Formula	Symmetry	Case	Functional	Result
Ag1 In3 Sb2 Te2	P-4m2	-	N12	elastic constant C33 54.10 GPa; elastic constant C44 23.29 GPa; Poisson's ratio (Hill average) 0.306
Mo3 S4 Se4 Ta1	-	Te-on-S substitution (site 2 of 4) in a sheet, 1 in 12	r2SCAN meta-GGA	lattice constant a 3.316 Å; lattice constant b 11.47 Å; height between the outermost atoms 3.599 Å; mean distance from the doped site to its 3 nearest neighbours 2.711 Å; change in area per atom 0.930 %